Calculated properties

Formula & Space group & System & Theory & Remark & Result \\
\hline
single Ru adatom on a coherently strained Nb bilayer on a substrate of Mo(110) & - & - & RPBE & the same calculation in r2SCAN+rVV10 missed its lab check on metal adatoms; the added element's arrangement is assumed & adsorption energy from the free atom (negative if bound) -5.501 eV \\
elemental ruthenium & P6₃/mmc & freestanding 2.99 nm thick membrane with (0001) surface orientation, made, 14-atomic-layer slab, ordered O adsorption on the top side at a coverage of 7.9 × 10¹⁴ atoms/cm², conduction along [112̄0] at 300 K & DFT (r2SCAN) & not checked against measurements; a slightly lower magnetic state may exist & ballistic conductance per width (Fermi level shifted by -0.2 eV) 48.4 G₀/nm; ballistic conductance per width (Fermi level shifted by -0.1 eV) 48.8 G₀/nm; ballistic conductance per width (Fermi level shifted by +0.1 eV) 50.6 G₀/nm; ballistic conductance per width (Fermi level shifted by +0.2 eV) 51.4 G₀/nm \\